According to r²SCAN+rVV10//rev-vdW-DF2, the reaction Ru(hfac)2(CO)2* → Ru(CF3C(O)CC(CF3)O)(hfac)(CO)2* + H* on Ru(0001) precovered with 12.6 Si per nm² (1.59 nm² cell, hfac: hexafluoroacetylacetonate) (remark: the same calculation in rev-vdW-DF2 missed its lab check on clean surfaces' barriers; the layer has a lower arrangement that the search missed; the layer rearranges into a lower form than its reference; the search may have missed a lower arrangement of the layer; the clean surface was searched harder than the layer) has a transition-state energy relative to that on the clean surface, both referenced to the gas phase of 1.94 eV.